{"formula": "cadmium mercury sulfide CdHg4S5", "sg": "I-4m2", "xc": "LDA", "atomic volume [A^3/atom]": 25}